Calculated properties

Calculations on a Zr substitutional in hcp Fe (#194) (1 in every 36 substituted) with r2SCAN (remark: doubtful: it includes the strain energy of another functional's geometry) yield a substitution energy of -5.06 eV.
With PBEsol, we obtain for a Mn dopant on a Rh site in orthorhombic WMoIrRh (#47) (1 in every 8 substituted) a substitution energy of 0.86 eV.
With MS-B86bl, we obtain for a Si dopant on an Al site in cubic RuFeAl₂ (#225) (1 in every 16 substituted) (remark: doubtful: it includes the strain energy of another functional's geometry) a substitution energy of -1.90 eV.
With PBEsol, we obtain for a Zn dopant on a Ge site (site 1 of 2) in hexagonal Ni₂Ge (#189) (1 in every 9 substituted) a substitution energy of 0.90 eV.
Calculations on a Br dopant on a P site in chalcopyrite CdGeP₂ (1 in every 16 substituted) with PBEsol yield a substitution energy of 0.58 eV.
With PBEsol, we obtain for a Cd dopant on a Li site in ferroelectric LiTaO₃ (1 in every 8 substituted) a substitution energy of 4.00 eV.
Calculations on an Al dopant on a Ge site (12-fold site) in rhombohedral Ta₈Ge₅ (#166) (1 in every 10 substituted) with r2SCAN yield a substitution energy of -0.49 eV.
Calculations on a Na dopant on an In site in zinc blende InP (#216) (1 in every 16 substituted) with PBEsol yield a substitution energy of 2.28 eV.
With PBEsol, we obtain for a Cu dopant on a Mg site in hexagonal Mg₃RhPd₂Ga₃ (#189) (1 in every 9 substituted) a substitution energy of 0.90 eV.
Calculations on an Y dopant on a Ca site in hexagonal ordered Ba₀.₅Ca₀.₅S (#194) (1 in every 8 substituted) with r2SCAN yield a substitution energy of 0.24 eV.
Calculations on a Zr dopant on a Bi site in tetradymite-type Bi₂Te₂Se (1 in every 14 substituted) with optB88-vdW (remark: doubtful: it includes the strain energy of another functional's geometry) yield a substitution energy of -1.82 eV.
Calculations on an In dopant on a Sn site in hexagonal Zr₅BSn₃ (#193) (1 in every 12 substituted) with r2SCAN yield a substitution energy of 0.69 eV.
Calculations on a Zn dopant on a Pd site in orthorhombic Pd₂B (#58) (1 in every 16 substituted) with SevenNet-l3i5 (machine-learned potential) yield a substitution energy of 0.59 eV.
With LDA, we obtain for an I dopant on a S site (site 1 of 2) in rhombohedral Sc₈As₃SeS₄ (#166) (1 in every 8 substituted) (remark: doubtful: it includes the strain energy of another functional's geometry) a substitution energy of 3.11 eV.
Calculations on a P dopant on an O site (site 1 of 2) in orthorhombic RuC₄O₄ (#72) (1 in every 16 substituted) with LDA (remark: doubtful: it includes the strain energy of another functional's geometry) yield a substitution energy of 5.47 eV.
Calculations on a Re dopant on a Ni site in 2H-BaNiO₃ (1 in every 6 substituted) with r2SCAN (remark: doubtful) yield a substitution energy of -2.50 eV.